{"compound": "NbP₂S₈", "space_group": "P4̄n2", "method": "phonons at Γ and the response to a field (r²SCAN)", "total (electronic + ionic) dielectric constant passed to AMSET": 6.3, "effective polar optical phonon energy [meV]": 42}
{"compound": "Cd₂SbAs", "space_group": "Pca2₁", "system": "temperature: 600, bands: hse06, carriers: holes, doping: 19", "method": "phonons at Γ and the response to a field (r²SCAN+rVV10)", "total (electronic + ionic) dielectric constant passed to AMSET": 29.1}
{"compound": "Te₇S₂", "space_group": "C2", "system": "temperature: 300, bands: hse06, carriers: holes, doping: 19", "method": "phonons at Γ and the response to a field (r²SCAN+rVV10)", "total (electronic + ionic) dielectric constant passed to AMSET": 25.1, "effective polar optical phonon energy [meV]": 13}
{"compound": "Lu3Au3Bi4", "space_group": "I-43d", "system": "temperature: 300, bands: hse06, carriers: holes, doping: 19", "method": "phonons at Γ and the response to a field (r²SCAN+rVV10)", "total (electronic + ionic) dielectric constant passed to AMSET": 43.0, "effective polar optical phonon energy [meV]": 11}
{"compound": "Ba₃AlN₃", "space_group": "P2₁/c", "system": "temperature: 900, bands: hse06, carriers: electrons, doping: 19", "method": "phonons at Γ and the response to a field (r²SCAN)", "total (electronic + ionic) dielectric constant passed to AMSET": 24.1, "effective polar optical phonon energy [meV]": 45}
{"compound": "HgAl₂GeAs₄", "space_group": "I4̄2m", "system": "temperature: 600, bands: hse06, carriers: electrons, doping: 19", "method": "phonons at Γ and the response to a field (r²SCAN)", "total (electronic + ionic) dielectric constant passed to AMSET": 14.7, "effective polar optical phonon energy [meV]": 24}
{"compound": "AgInAl₄Te₈", "space_group": "C2", "method": "phonons at Γ and the response to a field (r²SCAN+rVV10)", "total (electronic + ionic) dielectric constant passed to AMSET": 10.2, "effective polar optical phonon energy [meV]": 24}
{"compound": "CdTe₂", "space_group": "Pa3̄", "system": "temperature: 900, bands: hse06, carriers: electrons, doping: 19", "method": "phonons at Γ and the response to a field (r²SCAN+rVV10)", "total (electronic + ionic) dielectric constant passed to AMSET": 21.1, "effective polar optical phonon energy [meV]": 14}
{"compound": "MgGa2GeSb4", "space_group": "I-42m", "system": "temperature: 600, bands: hse06, carriers: electrons, doping: 19", "method": "phonons at Γ and the response to a field (r²SCAN+rVV10)", "total (electronic + ionic) dielectric constant passed to AMSET": 15.9, "effective polar optical phonon energy [meV]": 27}
{"compound": "SnGeS₂", "space_group": "R3m", "system": "temperature: 900, bands: hse06, carriers: holes, doping: 19", "method": "phonons at Γ and the response to a field (r²SCAN)", "total (electronic + ionic) dielectric constant passed to AMSET": 10.5, "effective polar optical phonon energy [meV]": 35}
{"compound": "Ra2YBiO6", "space_group": "Fm-3m", "system": "temperature: 900, bands: hse06, carriers: electrons, doping: 19", "method": "phonons at Γ and the response to a field (r²SCAN)", "total (electronic + ionic) dielectric constant passed to AMSET": 23.9, "effective polar optical phonon energy [meV]": 49}
{"compound": "TlAu₂InTe₄", "space_group": "I222", "system": "temperature: 600, bands: hse06, carriers: holes, doping: 19", "method": "phonons at Γ and the response to a field (r²SCAN)", "total (electronic + ionic) dielectric constant passed to AMSET": 13.4, "effective polar optical phonon energy [meV]": 12}
{"compound": "CuAuAs₂Te₂", "space_group": "P2₁/c", "method": "phonons at Γ and the response to a field (r²SCAN+rVV10)", "total (electronic + ionic) dielectric constant passed to AMSET": 31.3, "effective polar optical phonon energy [meV]": 13}
{"compound": "AgScS2", "space_group": "R-3m", "system": "temperature: 600, bands: hse06, carriers: holes, doping: 19", "method": "phonons at Γ and the response to a field (r²SCAN)", "total (electronic + ionic) dielectric constant passed to AMSET": 29.7, "effective polar optical phonon energy [meV]": 29}
{"compound": "YZr₂Ni₃InBi₂", "space_group": "Imm2", "system": "temperature: 900, bands: hse06, carriers: electrons, doping: 19", "method": "phonons at Γ and the response to a field (r²SCAN+rVV10)", "total (electronic + ionic) dielectric constant passed to AMSET": 25.9, "effective polar optical phonon energy [meV]": 27}
{"compound": "LiBiSe2", "space_group": "R-3m", "system": "temperature: 300, bands: hse06, carriers: holes, doping: 19", "method": "phonons at Γ and the response to a field (r²SCAN)", "total (electronic + ionic) dielectric constant passed to AMSET": 141.2, "effective polar optical phonon energy [meV]": 27}